[r2SCAN meta-GGA] an O vacancy with 2 N in place of 2 O beside it near the interface of amorphous SiO2 on amorphous InGaZnO4 (model 2), 1.3 Å into the amorphous InGaZnO4 from interface 2 (remark: one site in one model; the glass itself may hold the carrier; a nearby site is lower; a lower state of another sort isn't counted; the defect moves or rebonds away from this site; includes a wider rearrangement of the stack; an unsure charge correction; the same calculation in HSE06 missed its lab check): transition level above valence band of amorphous InGaZnO4 (+4/+3) = 0.19 eV, transition level above valence band of amorphous InGaZnO4 (+3/0) = 0.59 eV
[r2SCAN meta-GGA] C replacing O near the interface of an amorphous Al2O3 layer on amorphous InGaZnO4, distance from interface 1 into the amorphous InGaZnO4: 1.2 Å (remark: one site in one model; one charge is only metastable; includes a wider rearrangement of the stack; its depth differs with its charge; the same calculation in HSE06 missed its lab check): transition level above valence band of amorphous InGaZnO4 (0/-1) = 3.23 eV